r2SCAN gives hexagonal Zr₅Si₃Bi in P6₃/mcm, #193 a mean Bader charge (Zr) of 1.19 e, a mean Bader charge (Si) of -1.70 e and a mean Bader charge (Bi) of -0.87 e.
r2SCAN predicts that orthorhombic ordered Ba₀.₅Sr₀.₅Pd in Pmc2₁, #26 has a mean Bader charge (Ba) of 1.12 e, a mean Bader charge (Sr) of 1.31 e and a mean Bader charge (Pd) of -1.22 e.
r2SCAN+rVV10 predicts that triclinic C₁₂H₁₆N₂O₄ in P1̄, #2 has a mean Bader charge (C) of 0.27 e, a mean Bader charge (H) of 0.07 e, a mean Bader charge (O) of -0.84 e and a mean Bader charge (N) of -0.52 e.
r2SCAN predicts that monoclinic Sr₃Ag₂Si₄ in C2/m, #12 has a mean Bader charge (Sr) of 1.40 e, a mean Bader charge (Ag) of -0.74 e and a mean Bader charge (Si) of -0.68 e.
r2SCAN gives monoclinic Cr₂Fe₃Rh₄ in C2/m, #12 a mean Bader charge (Cr) of 0.78 e, a mean Bader charge (Fe) of 0.34 e and a mean Bader charge (Rh) of -0.65 e.
r2SCAN gives monoclinic Ca₂La₂MgTi₃O₁₂ in P2₁/c, #14 a mean Bader charge (Ca) of 1.61 e, a mean Bader charge (La) of 2.13 e, a mean Bader charge (Mg) of 1.74 e, a mean Bader charge (Ti) of 2.33 e and a mean Bader charge (O) of -1.35 e.
r2SCAN+rVV10 gives C3H5N5O6 in P-1 a mean Bader charge (C) of 1.11 e, a mean Bader charge (H) of 0.48 e, a mean Bader charge (O) of -0.62 e and a mean Bader charge (N) of -0.40 e.
r2SCAN predicts that tetragonal K₂MgH₄ in I4/mmm, #139 has a mean Bader charge (K) of 0.79 e, a mean Bader charge (Mg) of 1.65 e and a mean Bader charge (H) of -0.81 e.
r2SCAN gives orthorhombic Mg₂InN in Cmcm, #63 a mean Bader charge (Mg) of 1.64 e, a mean Bader charge (In) of -0.78 e and a mean Bader charge (N) of -2.50 e.
r2SCAN+rVV10 predicts that triclinic C₁₆H₁₃N₃ in P1̄, #2 has a mean Bader charge (C) of 0.18 e, a mean Bader charge (H) of 0.07 e and a mean Bader charge (N) of -1.30 e.
r2SCAN predicts that tetragonal ZrRhAu in I4mm, #107 has a mean Bader charge (Zr) of 1.75 e, a mean Bader charge (Rh) of -0.84 e and a mean Bader charge (Au) of -0.91 e.
r2SCAN gives hexagonal Pd₂CuZn₃Al₃ in P6̄2m, #189 a mean Bader charge (Pd) of -1.76 e, a mean Bader charge (Cu) of -0.85 e, a mean Bader charge (Zn) of 0.02 e and a mean Bader charge (Al) of 1.44 e.